A neutral missing sulfur atom (site 1 of 5) in rhombohedral ordered Mg0.2Hg0.4Zn0.4S in R3m (30-atom cell, from the pure elements) was studied in DFT-r2SCAN, where its formation energy equals 2.29 eV.

Within SCAN+rVV10, a neutral missing tantalum atom in trigonal Hf2TaSe4Te2 in P3m1 (36-atom cell, from the pure elements) (remark: doubtful: it includes the strain energy of another functional's geometry) is found to have a formation energy of 1.45 eV.

Within DFT-PBEsol, a neutral missing magnesium atom (site 4 of 4) in tetragonal ordered Mg0.875Zn0.125O in P4/mmm (32-atom cell, from the pure elements) is found to have a formation energy of 7.69 eV.

A neutral Co vacancy in VRuCoSi3 in R3m (24-atom cell, from the pure elements) was studied in MACE-MPA-0 (machine-learned potential), where its formation energy equals 2.79 eV.

Neutral hydrogen in an interstitial position in rhombohedral MnFeBr4 in R-3m (24-atom cell, from the pure elements) was studied in PET-OMat-S (machine-learned potential) (remark: doubtful: it includes the strain energy of another functional's geometry), where its formation energy equals 0.94 eV.

A neutral missing sulfur atom (3-fold site) in orthorhombic Bi2OS2 in Cmc21 (30-atom cell, from the pure elements) was studied in DFT-r2SCAN, where its formation energy equals 1.98 eV.

Within mBEEF, a neutral missing tellurium atom (next to 2 Ga and 1 In) in triclinic InGaTe3 in P1 (30-atom cell, from the pure elements) (remark: doubtful: it includes the strain energy of another functional's geometry) is found to have a formation energy of 2.16 eV.

Neutral hydrogen in an interstitial position in cubic RhPd3 in Pm-3m (32-atom cell, Pd-rich) was studied in r2SCAN+SOC, where its formation energy equals 0.02 eV.